Computed values

1. third intermediate in the aqueous cleavage of the Si-N bond of Si(OH)2F-NHSiH3 (a cluster model of silicon nitride) by F⁻, 3 further explicit waters, etchant at 1 mol/L, associative path; at this point: adduct: ωB97M-V/SMD//B3LYP-D4 WBI(Si–N_leaving) 0.34, IAO-derived charge of the silicon center 1.91 e, IAO-derived partial atomic charge on the N being displaced -0.95 e
2. the second transition state in the aqueous cleavage of the Si-N bond of Si(OH)3-NHSi(OH)3 (a cluster model of silicon nitride) by F⁻, 3 further explicit waters, etchant at 1 mol/L, associative path; at this point: H transfer: ωB97M-V/SMD//B3LYP-D4 WBI(Si–N_leaving) 0.49, IAO-derived charge of the silicon center 1.88 e, IAO-derived partial atomic charge on the N being displaced -1.09 e
3. the third intermediate in the aqueous cleavage of the Si-N bond of Si(OH)3-NH2 (a cluster model of silicon nitride) by OH⁻, 4 further explicit waters, etchant at 1 mol/L, associative path; at this point: adduct: ωB97M-V/SMD//B3LYP-D4 WBI(Si–N_leaving) 0.35, IAO-derived charge of the silicon center 1.82 e, IAO-derived partial atomic charge on the N being displaced -0.76 e
4. the first transition state in the aqueous cleavage of the Si-N bond of Si(OH)3-NH2 (a cluster model of silicon nitride) by water (helped by HF), 3 further explicit waters, etchant at 1 mol/L, associative path; at this point: Si-O forms: ωB97M-V/SMD//B3LYP-D4 WBI(Si–N_leaving) 0.50, IAO-derived charge of the silicon center 1.89 e, IAO-derived partial atomic charge on the N being displaced -0.78 e, Wiberg bond index of the forming Si–O bond 0.19
5. second transition state in the aqueous cleavage of the Si-N bond of Si(NH2)2-NH in the ring Si(NH2)2NH(SiH2NH)2 (a cluster model of silicon nitride) by water (helped by H3PO4), 3 further explicit waters, etchant at 1 mol/L, associative path; at this point: 2 H transfers: ωB97M-V/SMD//B3LYP-D4 WBI(Si–N_leaving) 0.78, IAO-derived charge of the silicon center 1.71 e, IAO-derived partial atomic charge on the N being displaced -1.18 e
6. third intermediate in the aqueous cleavage of the Si-N bond of Si(OSiH3)(NH2)2-NHSiH3 (a cluster model of silicon oxynitride) by HF, 3 further explicit waters, etchant at 1 mol/L, associative path; at this point: adduct: ωB97M-V/SMD//B3LYP-D4 WBI(Si–N_leaving) 0.49, IAO-derived charge of the silicon center 1.80 e, IAO-derived partial atomic charge on the N being displaced -0.97 e, Wiberg bond index (WBI) for the new Si-F bond 0.50
7. the first intermediate in the aqueous cleavage of the Si-N bond of Si(NH2)2F-NHSiH3 (a cluster model of silicon nitride) by two HF, 3 further explicit waters, etchant at 1 mol/L, its parts already together, associative path; at this point: adduct: ωB97M-V/SMD//B3LYP-D4 WBI(Si–N_leaving) 0.80, IAO-derived charge of the silicon center 1.86 e, IAO-derived partial atomic charge on the N being displaced -1.18 e
8. the third transition state in the aqueous cleavage of the Si-N bond of Si(OH)3-N(SiH3)2 (a cluster model of silicon nitride) by H2F3⁻, 3 further explicit waters, etchant at 1 mol/L, associative path; at this point: Si-N breaks: ωB97M-V/SMD//B3LYP-D4 WBI(Si–N_leaving) 0.22, IAO-derived charge of the silicon center 1.92 e, IAO-derived partial atomic charge on the N being displaced -1.13 e
9. Si(NHSiH3)(OH)2-NHSiH3 in water, unreacted, with the bond to be attacked shown as a dash: ωB97M-V/SMD//B3LYP-D4 WBI(Si–N_leaving) 0.78, IAO-derived charge of the silicon center 1.86 e, IAO-derived partial atomic charge on the N being displaced -1.21 e, E_HOMO -9.760 eV, LUMO energy (may be a diffuse state) 0.717 eV
10. Si(NH2)2F-NH2 in water, unreacted, with the bond to be attacked shown as a dash: ωB97M-V/SMD//B3LYP-D4 WBI(Si–N_leaving) 0.83, IAO-derived charge of the silicon center 1.85 e, IAO-derived partial atomic charge on the N being displaced -1.06 e, E_HOMO -9.662 eV, LUMO energy (may be a diffuse state) 0.860 eV
11. fourth transition state in the aqueous cleavage of the Si-N bond of SiF3-NHSiH3 (a cluster model of silicon nitride) by F⁻, 3 further explicit waters, etchant at 1 mol/L, associative path; at this point: Si-N breaks: ωB97M-V/SMD//B3LYP-D4 WBI(Si–N_leaving) 0.04, IAO-derived charge of the silicon center 2.04 e, IAO-derived partial atomic charge on the N being displaced -1.02 e
12. seventh intermediate in the aqueous cleavage of the Si-N bond of SiF3-NHSiH3 (a cluster model of silicon nitride) by water (helped by H2PO4⁻), 3 further explicit waters, etchant at 1 mol/L, associative path; at this point: adduct: ωB97M-V/SMD//B3LYP-D4 WBI(Si–N_leaving) 0.40, IAO-derived charge of the silicon center 1.93 e, IAO-derived partial atomic charge on the N being displaced -0.94 e
13. second intermediate in the aqueous cleavage of the Si-N bond of Si(NH2)2F-NHSiH3 (a cluster model of silicon nitride) by HF2⁻ with NH4⁺, 3 further explicit waters, etchant at 1 mol/L, its parts already together, associative path; at this point: adduct: ωB97M-V/SMD//B3LYP-D4 WBI(Si–N_leaving) 0.85, IAO-derived charge of the silicon center 1.90 e, IAO-derived partial atomic charge on the N being displaced -1.17 e
14. transition state of the second step of aqueous silicon–nitrogen bond cleavage by HCl in the silicon nitride model compound Si(OH)3–NH2, 3 further explicit waters, etchant at 1 mol/L, its parts already together, associative path; at this point: Si-N breaks: ωB97M-V/SMD//B3LYP-D4 WBI(Si–N_leaving) 0.16, IAO-derived charge of the silicon center 1.76 e, IAO-derived partial atomic charge on the N being displaced -0.83 e
15. second intermediate in the aqueous cleavage of the Si-N bond of Si(OSiH3)3-NHSiH3 (a cluster model of silicon oxynitride) by HF, 3 further explicit waters, etchant at 1 mol/L, associative path; at this point: adduct: ωB97M-V/SMD//B3LYP-D4 WBI(Si–N_leaving) 0.44, IAO-derived charge of the silicon center 1.88 e, IAO-derived partial atomic charge on the N being displaced -0.94 e, Wiberg bond index (WBI) for the new Si-F bond 0.49
16. TS3 of the aqueous SiF3-N(SiH3)2 + H2O reaction assisted by H3PO4 (Si–N cleavage, cluster model of SiN_x), 3 further explicit waters, etchant at 1 mol/L, associative path; at this point: H transfer: ωB97M-V/SMD//B3LYP-D4 WBI(Si–N_leaving) 0.59, IAO-derived charge of the silicon center 1.97 e, IAO-derived partial atomic charge on the N being displaced -1.22 e
17. TS2 of aqueous Si-N scission by HF2⁻ (silicon nitride modeled as the cluster Si(NHSiH3)F2-NHSiH3), 3 further explicit waters, etchant at 1 mol/L, associative path; at this point: 2 H transfers: ωB97M-V/SMD//B3LYP-D4 WBI(Si–N_leaving) 0.79, IAO-derived charge of the silicon center 1.92 e, IAO-derived partial atomic charge on the N being displaced -1.19 e
18. second transition state in the aqueous cleavage of the Si-N bond of Si(OH)3-NH2 (a cluster model of silicon nitride) by F⁻, 4 further explicit waters, etchant at 1 mol/L, associative path; at this point: H transfer: ωB97M-V/SMD//B3LYP-D4 WBI(Si–N_leaving) 0.55, IAO-derived charge of the silicon center 1.88 e, IAO-derived partial atomic charge on the N being displaced -0.91 e
19. second intermediate (IM2) in Si-N bond cleavage by H3PO4(aq) in silicon nitride modeled as the cluster SiF3-N(SiH3)2, 3 further explicit waters, etchant at 1 mol/L, associative path; at this point: adduct: ωB97M-V/SMD//B3LYP-D4 WBI(Si–N_leaving) 0.45, IAO-derived charge of the silicon center 2.00 e, IAO-derived partial atomic charge on the N being displaced -1.11 e, Wiberg bond index (WBI) for the new Si-O bond 0.64
20. second transition state of Si-N bond rupture in the wet etching of SiCN by aqueous HF2⁻ (cluster model Si(CH3)3-NHSiH3), 3 further explicit waters, etchant at 1 mol/L, associative path; at this point: Si-N breaks: ωB97M-V/SMD//B3LYP-D4 WBI(Si–N_leaving) 0.20, IAO-derived charge of the silicon center 1.54 e, IAO-derived partial atomic charge on the N being displaced -1.00 e
21. first transition state for cleavage of the Si-N bond in the silicon nitride cluster model Si(NHSiH3)3-NH2 by aqueous OH⁻, 3 further explicit waters, etchant at 1 mol/L, associative path; at this point: Si-O forms: ωB97M-V/SMD//B3LYP-D4 WBI(Si–N_leaving) 0.73, IAO-derived charge of the silicon center 1.71 e, IAO-derived partial atomic charge on the N being displaced -1.00 e, Wiberg bond index of the forming Si–O bond 0.15
22. first intermediate formed when OH⁻ cleaves the Si-N bond of Si(OH)3-NH2 (a silicon nitride model cluster) in water, 4 further explicit waters, etchant at 1 mol/L, associative path; at this point: adduct: ωB97M-V/SMD//B3LYP-D4 WBI(Si–N_leaving) 0.72, IAO-derived charge of the silicon center 1.82 e, IAO-derived partial atomic charge on the N being displaced -1.01 e
23. second transition state in the aqueous cleavage of the Si-N bond of Si(OH)3-NHSi(OH)3 (a cluster model of silicon nitride) by water, 3 further explicit waters, in pure water, associative path; at this point: 2 H transfers: ωB97M-V/SMD//B3LYP-D4 WBI(Si–N_leaving) 0.38, IAO-derived charge of the silicon center 1.85 e, IAO-derived partial atomic charge on the N being displaced -0.97 e
24. TS2 of aqueous Si-N scission by OH⁻ (silicon nitride modeled as the cluster Si(NHSiH3)2(OH)-NHSiH3), 3 further explicit waters, etchant at 1 mol/L, associative path; at this point: H transfer: ωB97M-V/SMD//B3LYP-D4 WBI(Si–N_leaving) 0.48, IAO-derived charge of the silicon center 1.74 e, IAO-derived partial atomic charge on the N being displaced -1.04 e